{"formula": "SiH2I2 adsorbed on bare Pt(111)", "case": "coverage 0.94 per nm², reacted: split into SiH (on Pt), H (on Pt) and 2 × I (on Pt), 1 Si-H and 2 I-Si bonds opened", "xc": "r2SCAN+rVV10", "shortest bond from adsorbate I to surface Pt [Å]": 2.68, "shortest bond from adsorbate Si to surface Pt [Å]": 2.27, "shortest bond from adsorbate H to surface Pt [Å]": 1.74}